Simulation summary

Calculations on WCl5 adsorbed on the hydroxylated monoclinic ZrO2 (-111) surface (4.5 bridging OH/nm²) (coverage 0.75 per nm², intact) with r²SCAN+rVV10 (remark: a bond of the surface opens) yield a shortest bond length between an Cl atom of the adsorbate and an Zr atom of the surface of 2.79 Å, a shortest bond length between an W atom of the adsorbate and an O atom of the surface of 1.78 Å, a smallest H-acceptor separation among surface-donated O-H···Cl hydrogen bonds of 2.15 Å and a largest Δr(W–Cl) upon adsorption of 0.214 Å.